{"compound": "film of MAX-phase Ti2AlN (0001) on trigonal BaZnO2 (0001)", "method": "r²SCAN+rVV10", "remark": "this method failed a lab check: work of separation", "separation work [J m⁻²]": 3.38}